DFT results

* Li2Sn5 (P4/mbm): r²SCAN color coordinate L* 95, CIELAB red-green coordinate a* -1, b* coordinate in CIELAB colour space 0.00, CIELAB chroma C* 1
* calcium gold phosphide CaAuP (P63/mmc): r²SCAN color coordinate L* 74, CIELAB red-green coordinate a* -1, b* coordinate in CIELAB colour space 5, CIELAB chroma C* 5
* intermetallic ZrRh5In2 (I4/mmm): r²SCAN color coordinate L* 83, CIELAB red-green coordinate a* -1, b* coordinate in CIELAB colour space 7, CIELAB chroma C* 7
* Rh2CuSi (Fm-3m): r²SCAN color coordinate L* 79, CIELAB red-green coordinate a* -1, b* coordinate in CIELAB colour space 7, CIELAB chroma C* 7